First-principles data

Calculations on copper selenophosphate (I-42m) with SevenNet-0 (machine-learned potential) yield an elastic stiffness c44 of 20.27 GPa, a Poisson's ratio νH in the Hill approximation of 0.390, a speed of sound (longitudinal, polycrystalline) of 3.963 km/s, a transverse sound velocity vt of the polycrystalline aggregate of 1.684 km/s and a Debye characteristic temperature from elastic data of 205.5 K.
Calculations on Nb3Ru4Cu (I4/mmm) with SevenNet-0 (machine-learned potential) yield an elastic stiffness c44 of 29.59 GPa, a Poisson's ratio νH in the Hill approximation of 0.432, a speed of sound (longitudinal, polycrystalline) of 4.965 km/s, a transverse sound velocity vt of the polycrystalline aggregate of 1.722 km/s and a Debye characteristic temperature from elastic data of 234.2 K.
Calculations on Al2BP3 (I-4m2) with PET-OMAD-S (machine-learned potential) yield an elastic stiffness c44 of 65.56 GPa, a Poisson's ratio νH in the Hill approximation of 0.271, a hardness (Vickers, empirical estimate) of 8.250 GPa, a speed of sound (longitudinal, polycrystalline) of 8.286 km/s, a transverse sound velocity vt of the polycrystalline aggregate of 4.642 km/s and a Debye characteristic temperature from elastic data of 595.8 K.
With PET-OMat-S (machine-learned potential), we obtain for Co2MoSi3 (P-4m2) an elastic stiffness c44 of 83.02 GPa, a Poisson's ratio νH in the Hill approximation of 0.303, a speed of sound (longitudinal, polycrystalline) of 6.984 km/s, a transverse sound velocity vt of the polycrystalline aggregate of 3.715 km/s and a Debye characteristic temperature from elastic data of 517.5 K.
With MACE-MPA-0 (machine-learned potential), we obtain for TaPtNi2 (I4/mmm) an elastic stiffness c44 of 148.2 GPa, a Poisson's ratio νH in the Hill approximation of 0.308, a speed of sound (longitudinal, polycrystalline) of 5.029 km/s, a transverse sound velocity vt of the polycrystalline aggregate of 2.651 km/s and a Debye characteristic temperature from elastic data of 368.7 K.
Calculations on Ag2CuGeTe4 (I-42m) with PET-OMat-S (machine-learned potential) yield an elastic stiffness c44 of 19.30 GPa, a Poisson's ratio νH in the Hill approximation of 0.369, a speed of sound (longitudinal, polycrystalline) of 3.205 km/s, a transverse sound velocity vt of the polycrystalline aggregate of 1.458 km/s and a Debye characteristic temperature from elastic data of 157.4 K.
Calculations on WRh2Al (P4/mmm) with DFT (PBEsol) yield an elastic stiffness c44 of 178.4 GPa, a Drude ħω_p (rms average over x, y and z) of 5.274 eV, a basal-plane Drude plasma energy ħω_p of 5.306 eV, a Drude plasma energy ħω_p along the c axis of 5.210 eV, an orientation-averaged ρλ product of 13.83 10⁻¹⁶ Ω m² and a ρλ figure of merit for basal-plane transport of 13.43 10⁻¹⁶ Ω m².
Calculations on LiTlZrF6 (P312) with PET-OMat-S (machine-learned potential) yield an elastic stiffness c44 of 9.96 GPa, a Poisson's ratio νH in the Hill approximation of 0.324, a speed of sound (longitudinal, polycrystalline) of 2.971 km/s, a transverse sound velocity vt of the polycrystalline aggregate of 1.514 km/s and a Debye characteristic temperature from elastic data of 193.0 K.
Calculations on NiAlP (F-43m) with DFT (PBEsol) yield an elastic stiffness c44 of 76.74 GPa, a Drude ħω_p (rms average over x, y and z) of 3.168 eV, an orientation-averaged ρλ product of 27.89 10⁻¹⁶ Ω m², a Poisson's ratio νH in the Hill approximation of 0.347, a speed of sound (longitudinal, polycrystalline) of 6.663 km/s and a transverse sound velocity vt of the polycrystalline aggregate of 3.221 km/s.
Calculations on CsTlBa2Br6 (R3) with PET-OMat-S (machine-learned potential) yield an elastic stiffness c44 of 6.50 GPa, a Poisson's ratio νH in the Hill approximation of 0.351, a speed of sound (longitudinal, polycrystalline) of 2.291 km/s, a transverse sound velocity vt of the polycrystalline aggregate of 1.097 km/s and a Debye characteristic temperature from elastic data of 101.7 K.
Calculations on RbAgTe (P-6m2) with PET-OMAD-S (machine-learned potential) yield an elastic stiffness c44 of 9.28 GPa, a Poisson's ratio νH in the Hill approximation of 0.263, a speed of sound (longitudinal, polycrystalline) of 2.879 km/s, a transverse sound velocity vt of the polycrystalline aggregate of 1.632 km/s and a Debye characteristic temperature from elastic data of 167.3 K.
Calculations on CGe7 (P3m1) with PET-MAD-S 1.6 (machine-learned potential) yield an elastic stiffness c44 of 41.79 GPa, a Poisson's ratio νH in the Hill approximation of 0.243, a hardness (Vickers, empirical estimate) of 7.205 GPa, a speed of sound (longitudinal, polycrystalline) of 5.114 km/s, a transverse sound velocity vt of the polycrystalline aggregate of 2.978 km/s and a Debye characteristic temperature from elastic data of 361.9 K.
With MACE-MPA-0 (machine-learned potential), we obtain for Hf3ScTi4As4 (I4mm) an elastic stiffness c44 of 78.21 GPa, a Poisson's ratio νH in the Hill approximation of 0.289, a speed of sound (longitudinal, polycrystalline) of 5.259 km/s, a transverse sound velocity vt of the polycrystalline aggregate of 2.865 km/s and a Debye characteristic temperature from elastic data of 369.9 K.
Calculations on In3Ga3N4As2 (P3m1) with PET-MAD-S 1.6+D3(BJ) (machine-learned potential) yield an elastic stiffness c44 of 30.93 GPa, a Poisson's ratio νH in the Hill approximation of 0.348, a speed of sound (longitudinal, polycrystalline) of 5.069 km/s, a transverse sound velocity vt of the polycrystalline aggregate of 2.450 km/s and a Debye characteristic temperature from elastic data of 321.4 K.
Calculations on Mg2YCu2 (I4/mmm) with SevenNet-0 (machine-learned potential) yield an elastic stiffness c44 of 14.58 GPa and a Poisson's ratio νH in the Hill approximation of 0.428.
With DFT (PBEsol), we obtain for CdLaYAl (F-43m) an elastic stiffness c44 of 48.71 GPa, a Drude ħω_p (rms average over x, y and z) of 2.926 eV, an orientation-averaged ρλ product of 20.44 10⁻¹⁶ Ω m², a Poisson's ratio νH in the Hill approximation of 0.280, a speed of sound (longitudinal, polycrystalline) of 4.116 km/s and a transverse sound velocity vt of the polycrystalline aggregate of 2.275 km/s.